Computed values

- Hf2FeCo6 (space group C2/m), +1% biaxial strain in the (010) plane: GGA-PBEsol electronic DOS in a window of about ±0.2 eV centered on the Fermi energy 1.360 states/eV per atom, DOS spin polarization near E<sub>F</sub> -51.63 %, maximum spin magnetic moment on a single atom 1.922 μ_B, E(ε) − E(0) 2.426 meV/atom, mean in-plane normal stress in the tension-positive convention 3.156 GPa
- Fe4ZnGaN2 (space group P-6m2): GGA-PBEsol (remark: doubtful: it relaxed to a cell whose proportions differ from the given one's by over 8%) electronic DOS in a window of about ±0.2 eV centered on the Fermi energy 0.728 states/eV per atom, DOS spin polarization near E<sub>F</sub> -29.19 %, maximum spin magnetic moment on a single atom 0.752 μ_B
- ScCoF<sub>6</sub> (space group R-3, No. 148): BEEF-vdW (remark: doubtful: the average over energy may be far from the value at the Fermi level itself, and can even change the other way) electronic DOS in a window of about ±0.2 eV centered on the Fermi energy 0.664 states/eV per atom
- CoPtCuAl<sub>5</sub> (space group P4mm, No. 99): DFT-LDA electronic DOS in a window of about ±0.2 eV centered on the Fermi energy 0.488 states/eV per atom, DOS spin polarization near E<sub>F</sub> 4.81 %, maximum spin magnetic moment on a single atom 0.212 μ_B